Simulation summary

Ti4InSiC2(11-20) surface in P-6m2, no. 187, 6.1 Å film by r2SCAN => average nearest-neighbour interatomic distance 2.184 Å, slab thickness d between the centres of the outermost atoms 4.617 Å, minimum distance between any two atoms 1.974 Å
CoCuSn2 in P-6m2, no. 187 by HSE06 (remark: doubtful: it includes the strain energy of another functional's geometry) => ΔEf 0.17 eV per atom
sillimanite (Al2SiO5), As-for-O substitution (next to 1 Si), 1 in 20 by HSE06 => mean dopant–nearest-neighbour distance 2.224 Å, lattice volume change on a per-atom basis 2.831 %
YB2C(010) surface in Pbam, no. 55, 6.8 Å film by r2SCAN => E_vac − EF 3.31 eV
Sc2Pt7RhIn6 in Pm by r2SCAN => ΔEf -0.74 eV per atom
Cd2Al3InO8 in R-3m, no. 166 by PBEsol => static εr 10.4
PtNi2(010) surface in C2/m, no. 12, 7.3 Å film by PBEsol => E_vac − EF 5.29 eV
Co2AlGe2 in P-3m1, no. 164 by HSE06 => calculated bandgap 0.00 eV
MgZrSn in P4/nmm, no. 129 by MACE-MPA-0 (machine-learned potential) => single-crystal elastic constant C44 27.09 GPa, polycrystalline Poisson's ratio ν (Hill average) 0.307
RbSr2TaO5 in Immm, (010) surface, 12.5 Å film by HSE12s => electron affinity 2.73 eV
ZrPtGe in Pnma by LDA => calculated bandgap 0.00 eV
Hf3TaSe8, neutral Se vacancy (site 1 of 4) in a sheet, 36-atom cell by r2SCAN => density of states within about 0.4 eV of the Fermi energy 0.259 states/eV per atom